Calculated properties

Compound & Symmetry & System & Functional & Remark & Result \\
\hline
Fe3Al2Si & P-3m1, trigonal & - & PBEsol+SOC & - & electronic density of states near the Fermi level (within about 0.2 eV) 0.914 states/eV per atom; highest spin magnetic moment among all atomic sites 0.365 μ_B; maximum absolute m_orb over all atomic sites 0.019 μ_B \\
C8O4Se2 & Pnnm & at 2 GPa & HSE06+D3 & - & theoretical min. direct gap 1.983 eV \\
ordered Al0.5Ga1.5Se2Te & Cm, monoclinic & - & PBEsol & - & average volume per atom 27 A^3/atom \\
PrAgAl3 & I4mm & +0.75% biaxial strain in the (100) plane & BEEF-vdW & - & electronic density of states near the Fermi level (within about 0.2 eV) 1.100 states/eV per atom; spin polarization ratio near the Fermi energy 68.45 %; highest spin magnetic moment among all atomic sites 2.105 μ_B \\
In5GaP6 & P3m1 & - & WC & - & reciprocal of the direction-averaged inverse hole effective mass 0.131 m_e \\
SrPdNiGa5 & Imm2, orthorhombic & - & PET-OMat-S (machine-learned potential) & - & frequency of the lowest Γ-point optical mode (negative values denote imaginary frequencies) 54.51 cm-1 \\
La2AgAuGa4 & Amm2, orthorhombic & - & PBEsol & - & Debye temperature from elastic constants 276.1 K \\
ZrSn2Se6 & P-3m1, trigonal & - & rev-vdW-DF2 & - & average volume per atom 26 A^3/atom \\
AsVO4 & I41/a & - & HSE06 & - & absorption edge at α = 10 μm⁻¹ 2.408 eV; reflectivity at 589 nm 30.51 %; index of refraction n for 589 nm light 3.467; extinction coefficient κ (λ = 589 nm) 0.002; index of refraction n for 193 nm light 2.706; extinction coefficient κ (λ = 193 nm) 1.753 \\
MgSiSe3 & C2/c & - & r2SCAN & - & D_calc 4.060 g/cm³; avg. NN distance r_NN 2.338 Å; unit-cell parameter a 12.63 Å; unit-cell edge length b 11.75 Å; c lattice constant 6.581 Å; lattice angle β of the conventional cell 104.2 ° \\
MnFeNi2 & Pmmm, orthorhombic & +1.5% uniaxial deformation along [001] & SevenNet-l3i5 (machine-learned potential) & not the ground state & average volume per atom 11 A^3/atom \\
Zr2Si & I4/mmm & - & HISS & doubtful: it includes the strain energy of another functional's geometry & energy difference ΔE with respect to the I4/mcm phase 156.5 meV per atom \\
ordered In0.25Al0.75As0.5P0.5 & P3m1, trigonal & - & OFR2 & - & electron effective mass 0.37 m_e \\
LiZrNO & Pmmn, orthorhombic & - & PET-OMAD-S (machine-learned potential) & - & frequency of the lowest Γ-point optical mode (negative values denote imaginary frequencies) 124.1 cm-1 \\
YNi2Mg3 & P6/mmm, hexagonal & - & r2SCAN+rVV10 & - & theoretical energy band gap 0.0 eV \\
In2AgAu3Sn3 & P3m1, trigonal & - & r2SCAN & doubtful & electronic density of states near the Fermi level (within about 0.2 eV) 0.285 states/eV per atom \\